Calculated properties

## OH-terminated a-Al2O3, reconstructed, with 3.6 F/nm² substituted for OH, recoil ejection of AlF from the surface, outward-normal kick to the whole AlF group incl. shared ligands, 4 Al-O and 1 F-Al bonds to the surface, Al 2.39 Å below the highest atom, 1.11 nm² cell, 0 K, one trajectory, 28.56 eV recoil
r2SCAN molecular dynamics results
remark: a learned potential made the glass
m(AlF) within the atomic spheres at t = 4.98 fs: 0.00 μ_B
m(AlF) within the atomic spheres at t = 10.23 fs: 0.00 μ_B
m(AlF) within the atomic spheres at t = 14.8 fs: 0.00 μ_B
m(AlF) within the atomic spheres at t = 20.57 fs: 0.00 μ_B
m(AlF) within the atomic spheres at t = 27.42 fs: 0.00 μ_B
m(AlF) within the atomic spheres at t = 34.05 fs: 0.00 μ_B